Simulation summary

Compound & Symmetry & Case & experiment & Theory & Remark & Calculated band gap E$_{g}$ [eV] \\
\hline
LuAuSi & P6$_{3}$mc, hexagonal & - & - & HSE06 & - & 0.0 \\
carobbiite (potassium fluoride) & - & +1.6% equibiaxial strain in (111), other strain components zero & unstrained KF (rock salt, Fm-3m): band gap = 10.8 eV (mostly low-temperature values) & DD-RSH-CAM & - & 12.4 \\
Mg$_{4}$Zn$_{3}$O$_{7}$ & I4/mmm, tetragonal & -3% biaxial strain parallel to (001) & - & revPBE0 & - & 4.3 \\
Ta2VCu & P42/mmc & - & - & HSE06 & - & 0.0 \\
AgSb$_{3}$S$_{6}$ & C2/m, monoclinic & - & - & LDA & - & 0.0 \\
K$_{2}$NaBi & P6$_{3}$/mmc, hexagonal & -1% biaxial strain parallel to (0001) & - & r2SCANh & - & 0.7 \\
Nb$_{3}$CrC$_{4}$ & Pm-3m, cubic & - & - & HISS & - & 0.0 \\
Pd$_{5}$SnSi & P4/mmm, tetragonal & - & - & r²SCAN & - & 0.0 \\
RbLiZrF$_{6}$ & P312, trigonal & - & - & HSE06 & - & 9.5 \\
Ga$_{6}$Se$_{5}$S & P3m1, trigonal & - & - & HSE06+D3(BJ) & - & 1.8 \\
MgZn4SSe4 & R3m & at 3 GPa & - & HLE16 & - & 3.0 \\
BaWSe$_{4}$ & I4$_{1}$/amd, tetragonal & +2% biaxial strain parallel to (001) & - & DD-RSH-CAM & - & 2.4 \\
Cs$_{2}$AgAuTe$_{2}$ & P-6m2, hexagonal & +0.5% axial strain in the [0001] direction & - & r2SCAN50 & - & 2.7 \\
GeSiC & Imm2, orthorhombic & +3% strain along the [100] axis, no transverse cell relaxation & - & r²SCAN & - & 0.0 \\
Hf2Si2TeSe & P4mm & - & - & r2SCAN-L & - & 0.0 \\
Cu$_{6}$SnWSe$_{7}$S & R3m, rhombohedral & - & - & PBEsol & doubtful: the gap is so narrow that the bands may be crossed or inverted & 0.1 \\
Pb$_{3}$Sn$_{3}$Se$_{2}$Te$_{4}$ & C2/m, monoclinic & - & - & HSE06 & - & 0.5 \\
Y2Cu3Zn & R-3m & - & - & HSE06 & - & 0.0 \\
PbSc2HfO6 & R3 & - & - & HISS & - & 4.8 \\
YScS$_{2}$ & Cm, monoclinic & - & - & HSE06 & - & 0.0 \\
Na$_{2}$SnTeO$_{6}$ & R3, rhombohedral & +1% axial strain in the [0001] direction & - & r²SCAN & - & 3.4 \\
RbKO$_{2}$ & C2/c, monoclinic & +0.75% axial strain in the [001] direction & - & HLE16 & - & 3.8 \\
AlSiCN & P3m1, trigonal & - & - & vdW-DF-cx & - & 3.4 \\
Ba$_{2}$Sr$_{2}$Ti$_{2}$Se$_{5}$S$_{3}$ & P1, triclinic & - & - & HSE06 & - & 2.9 \\